Simulation summary

With DFT-PBEsol, we obtain for the band of the antisymmetric Hf-O stretch of OH bonded to two Hf (4 modes per cell) at the reacting site after the step O-H* + MoO2Cl2 → O-MoO2Cl* + HCl on hydroxylated m-HfO2(001) surface at a bridging OH coverage of 7.6 nm⁻² (1.1 nm² per periodic cell) (remark: not checked against measurements; the product may have lower forms; less sure, as it couples to atoms that were held) an out-of-plane IR intensity per cell of 15 km/mol. Calculations on the reaction O-H* + WCl6 → O-WCl5* + HCl (first ligand exchange) on α-cristobalite SiO2(101) with 4.9 single silanols per nm² (1.63 nm² cell) with HSE06-D3(BJ)//r2SCAN+rVV10 yield a theoretical initial band gap Eg of the thin slab with its surface states of 7.75 eV, a top of the slab's occupied states referenced to vacuum before the step of -9.19 eV, a position of the initial slab's lowest empty electronic state relative to E_vac of -1.44 eV, a theoretical thin-slab band gap including surface states after the reaction and removal of any gaseous product of 3.15 eV, an E_HOMO − E_vac of the slab after the reaction step with any gaseous product removed of -8.95 eV and a vacuum-aligned lowest empty level of the slab after reaction and purge of any gaseous product of -5.80 eV.